Computed values

| formula | system | method | widest angle at titanium between Ti–Cl and Ti–O bonds [deg] |
|---|---|---|---|
| gaseous TiCl4(OH2)⁺ | doublet, cation of: aquatetrachlorotitanium | ωB97X-D3(BJ) | 149 |